Calculations on monoclinic Cu(HSeO$_{3}$)$_{2}$·2H$_{2}$O [P2$_{1}$/c, no. 14] with r2SCAN+U+rVV10 yield a net magnetic moment μ of 0.0 Bohr magnetons per atom.
Calculations on monoclinic Li$_{4}$MnAlO$_{6}$ [C2, no. 5] with r2SCAN+U yield a net magnetic moment μ of 0.2 Bohr magnetons per atom.
With r2SCAN meta-GGA, we obtain for triclinic Ni$_{9}$S$_{10}$ [P$\bar{1}$, no. 2] a net magnetic moment μ of 0.0 Bohr magnetons per atom.
With r2SCAN meta-GGA, we obtain for tetragonal ScCo$_{2}$P$_{2}$ [I4/mmm, no. 139] a net magnetic moment μ of 0.0 Bohr magnetons per atom.
Calculations on monoclinic K$_{2}$PuF$_{7}$ [C2/c, no. 15] with r2SCAN+U yield a net magnetic moment μ of 0.3 Bohr magnetons per atom.
With r2SCAN meta-GGA, we obtain for monoclinic Li$_{2}$CeNpS$_{4}$ [P2/m, no. 10] a net magnetic moment μ of 0.0 Bohr magnetons per atom.
With r2SCAN meta-GGA, we obtain for monoclinic Eu$_{3}$Zr(PO$_{4}$)$_{4}$ [Cm, no. 8] a net magnetic moment μ of 0.8 Bohr magnetons per atom.
Calculations on trigonal TlInPaBr$_{6}$ [P$\bar{3}$1c, no. 163] with r2SCAN+rVV10 yield a net magnetic moment μ of 0.1 Bohr magnetons per atom.
Calculations on monoclinic RbCeSn$_{2}$Cl$_{8}$ [C2/m, no. 12] with r2SCAN+U yield a net magnetic moment μ of 0.1 Bohr magnetons per atom.
Calculations on Yb5O4(SeO3)2Cl3 [C2/m] with r2SCAN meta-GGA yield a net magnetic moment μ of 0.0 Bohr magnetons per atom.
Calculations on TlAg2CrF8 [P2/m] with r2SCAN+U yield a net magnetic moment μ of 0.0 Bohr magnetons per atom.
With r2SCAN+rVV10, we obtain for monoclinic Rb$_{2}$CePu$_{2}$S$_{6}$ [C2/m, no. 12] a net magnetic moment μ of 0.9 Bohr magnetons per atom.
With r2SCAN meta-GGA, we obtain for triclinic CaIrBO$_{5}$ [P$\bar{1}$, no. 2] a net magnetic moment μ of 0.0 Bohr magnetons per atom.
With r2SCAN meta-GGA, we obtain for tetragonal MgMn$_{2}$RuC [P4/mmm, no. 123] a net magnetic moment μ of 0.0 Bohr magnetons per atom.
Calculations on tetragonal V$_{2}$NiRu [P4/mmm, no. 123] with r2SCAN meta-GGA yield a net magnetic moment μ of 0.0 Bohr magnetons per atom.
Calculations on CaEu2AsBr3 [P4/mmm] with r2SCAN+rVV10 yield a net magnetic moment μ of 2.0 Bohr magnetons per atom.